First-principles data

crystal	space group	case	method	remark	specific surface energy [J/m^2]
BaMg3Ga2 (1 1 0)	C2/m	slab thickness = 8.8 Å	MACE-MPA-0 (machine-learned potential)	-	0.71
YScGe2	Pmc21	(010) surface, 11.1 Å film	PBEsol	-	1.62
HgZn2Se3 (0 1 0)	Cc	slab thickness = 18.5 Å	HSE06	-	0.26
TiAuAl (1 1 0)	I4mm	slab thickness = 6.2 Å	HSE06	doubtful: it includes the strain energy of another functional's geometry	1.58
Pb3Se2Te (11-20)	P-3m1	slab thickness = 6.6 Å	r2SCAN+rVV10	doubtful: it includes the strain energy of another functional's geometry	0.67
PtAu3	P4/mmm	(110) surface, 8.1 Å film	PBEsol	-	1.42
Zr5Ti4Ir4 (1 1 0)	I4/m	slab thickness = 14.9 Å	HSE12	doubtful: it includes the strain energy of another functional's geometry	2.32
Au5In (1 1 0)	P2/m	slab thickness = 11.4 Å	LDA	doubtful: it includes the strain energy of another functional's geometry	0.97